Calculated properties

Calculations on I4 In1 Li1 [P2$_{1}$/c] with an optimally tuned hybrid (PBE-based, with a spin-orbit correction) yield a calculated energy difference ΔE$_{g}$ between the smallest direct and fundamental band gaps using the optimally tuned (OT) hybrid of 0.00 eV. Calculations on Ag1 Na3 Pd2 Te4 [Pmn2$_{1}$] with an optimally tuned hybrid (PBE-based, with a spin-orbit correction) yield a calculated energy difference ΔE$_{g}$ between the smallest direct and fundamental band gaps using the optimally tuned (OT) hybrid of 0.46 eV. With an optimally tuned hybrid (PBE-based), we obtain for β-B2O3 [Cmc21] a calculated energy difference ΔE$_{g}$ between the smallest direct and fundamental band gaps using the optimally tuned (OT) hybrid of 0.22 eV, a tuned short-range Hartree–Fock exchange fraction of 38.1 % and a spread of the Wannier function used for tuning of 0.77 Å². With an optimally tuned hybrid (PBE-based, with a spin-orbit correction), we obtain for MgTe [Pm-3n] a calculated energy difference ΔE$_{g}$ between the smallest direct and fundamental band gaps using the optimally tuned (OT) hybrid of 0.00 eV. Calculations on Mg2 O4 Si1 [P$\bar{3}$m1] with an optimally tuned hybrid (PBE-based) yield a calculated energy difference ΔE$_{g}$ between the smallest direct and fundamental band gaps using the optimally tuned (OT) hybrid of 0.00 eV, a tuned short-range Hartree–Fock exchange fraction of 36.1 % and a spread of the Wannier function used for tuning of 0.84 Å². With an optimally tuned hybrid (PBE-based, with a spin-orbit correction), we obtain for Ag2 K8 Mo1 S8 [C2] a calculated energy difference ΔE$_{g}$ between the smallest direct and fundamental band gaps using the optimally tuned (OT) hybrid of 0.03 eV. With an optimally tuned hybrid (PBE-based), we obtain for B2 Ca1 O4 [P2$_{1}$/c] a calculated energy difference ΔE$_{g}$ between the smallest direct and fundamental band gaps using the optimally tuned (OT) hybrid of 0.00 eV, a tuned short-range Hartree–Fock exchange fraction of 34.9 % and a spread of the Wannier function used for tuning of 0.86 Å². Calculations on Mg2 O8 Sn3 [P6$_{3}$mc] with an optimally tuned hybrid (PBE-based, with a spin-orbit correction) yield a calculated energy difference ΔE$_{g}$ between the smallest direct and fundamental band gaps using the optimally tuned (OT) hybrid of 0.00 eV.